Formula, Case, Functional, Mean length of the P atom's bonds to the host (in the top atomic layer (a site that bears an adatom)) [Å], Mean length of the P atom's bonds to the host (in the top atomic layer (a threefold site)) [Å], Mean length of the P atom's bonds to the host (in the third atomic layer) [Å], Mean length of the P atom's bonds to the host (in the fifth atomic layer) [Å]
clean (2×2)-reconstructed AlN(000-1) with aluminum adatoms, "neutral P atom on N's site, 1.00 nm² cell", r2SCAN+rVV10, 2.35, 2.25, 2.26, 2.19